crystal, space group, system, functional, result
1T-NbS2, -, -, r2SCAN+D3(BJ), N(E) within ~0.4 eV of E_F 0.515 states/eV per atom; highest Gamma-point phonon wavenumber of the calculated cell 402.3 1/cm
Ti3TaSe6Te2, P2/m, on the lattice of Hf3TaSe6Te2, MS-B86bl, computed band gap E_g 0.00 eV
Sc2ZrTiAu8, I4/mmm, -, r2SCAN, N(E) within ~0.4 eV of E_F 0.360 states/eV per atom; degree of spin polarisation around E_F 17.23 %; largest single-site spin moment (m_max) 0.888 μB
KNbO2, R3m, -, vdW-DF-cx, computed minimum direct band gap 1.585 eV